First-principles data

| compound | system | theory | remark | result |
|---|---|---|---|---|
| SiO2(101) (α-cristobalite, 4.9 single silanols/nm²) | band of the Si-O stretch of OH bonded to Si (mixed with the motion of the slab's own bonds; the higher in wavenumber of 2 such; 2 modes per cell) at the reacting site after the step Ru(chd)(CO)3 → Ru(chd)(CO)2* + CO (chd = 1,3-cyclohexadiene), computational cell 1.6 nm² in area | rev-vdW-DF2 | such values missed their lab check in r2SCAN+rVV10; the product may have lower forms | mean harmonic wavenumber weighted by IR intensity 941 1/cm |
| 4H SiC (0001) slab with one H on every top Si atom | recoil ejection of SiH from the surface, single trajectory, recoil energy 13.21 eV, whole SiH group kicked along the outward surface normal, 3 Si–C bonds to the surface, group's Si atom 1.49 Å below the topmost atom, 0.98 nm² cell, 0 K | r2SCAN molecular dynamics | - | potential energy change at 100.53 fs 10.92 eV; potential energy change at 124.87 fs 11.38 eV; potential energy change at 150.03 fs 11.16 eV |
| clean Pt(111) surface | O atom (bonded to 3 Pt of the surface) of adsorbed atomic O, θ = 0.94 nm⁻² | r2SCAN ΔSCF on r2SCAN+rVV10 geometries | not checked against measurements | XPS chemical shift of O 1s vs. O bonded to 2 H in H2O(g) (adsorbate-free surface work function added) -4.21 eV; initial-state O 1s binding energy shift (vs. O bound to 2 H in gaseous H2O, work function of the adsorbate-free surface added) 2.65 eV; final-state (FS) term of the O 1s CLS (ref. O bound to 2 H in H2O gas, adsorbate-free surface WF added) -6.86 eV |
| substrate-free HfO2 film with a thickness of 6 cation layers, cut parallel to the (001) plane of the polar Pca21 crystal | polar axis c, 1×2 cell, with 2 × (OH⁻ added on the positive face and H⁺ added on the negative face), doped with 2 N for O and 1 O vacancy per 52 Å² cell, dopants in the outermost cation layer at the polarization's positive face | LDA on r2SCAN+rVV10 geometries | the same calculation in r2SCAN+rVV10 missed its lab check; includes a lasting rearrangement of the host; the doped film is only metastable with the dopants in the middle; includes a rearrangement of a face with the dopants in the middle | energy of segregation from the center of the slab (negative if exothermic) -0.622 eV per N |